Calculated properties

Formula, System, Theory, Remark, Shortest distance from the molecule's H to the surface's Si [Å], Total Bader charge of the adsorbed molecule [e]
non-crystalline Si₃N₄ with 4.3 NH₂ and 4.3 NH groups per square nanometre and MoCl₄ grafted onto N by reaction of MoCl₅ with a surface N-H group (HCl released), "H2 adsorbed, 1.16 nm² of surface per supercell", r2SCAN+rVV10, one patch of a glass that a learned potential made; the precursor's own reaction is doubtful; the slab has a lower form, 3.28, 0.00